Computed values

| Compound | Case | Theory | Remark | Result |
|---|---|---|---|---|
| a free-standing (101) film of 5 cation layers cut from tetragonal (P42/nmc) Hf0.5Zr0.5O2 | indexed on a 3.6 × 3.6 × 5.2 Å cell, Hf and Zr in alternate planes, with 2 H2O taken up on each face per 45 Å² cell | one-shot HSE06 on r²SCAN+rVV10 orbitals and geometries | not checked against measurements; it may have no barrier to the lower form; sensitive to the arrangement of H; only metastable; the k-mesh can miss a band edge | ionisation energy (face with the higher vacuum level) 7.64 eV; ionisation energy (face with the lower vacuum level) 7.22 eV; electron affinity (face with the higher vacuum level) 1.79 eV; electron affinity (face with the lower vacuum level) 1.37 eV; calculated band gap (counting any surface states) 5.9 eV |
| a free-standing (001) film of 8 cation layers cut from tetragonal (P42/nmc) ZrO2 | indexed on a 3.6 × 3.6 × 5.2 Å cell, with 2 H2O taken up on each face per 26 Å² cell | HSE06 on r²SCAN+rVV10 geometries | this method missed its lab check; it may have no barrier to the lower form; sensitive to the arrangement of H; only metastable; the k-mesh can miss a band edge | ionisation energy (from the bulk band edge, mean of both faces) 7.57 eV |
| free-standing HfO2 slab (parent phase: monoclinic P21/c, orientation: (100), cation layers: 6) | 27 Å² surface cell, 1 NH3 added to each of the top and bottom faces | HSE06 on r²SCAN+rVV10 geometries | not checked against measurements; sensitive to the arrangement of H; the k-mesh can miss a band edge | ionisation energy (mean of both faces) 6.14 eV; electron affinity (mean of both faces) 0.97 eV; calculated band gap (counting any surface states) 5.2 eV |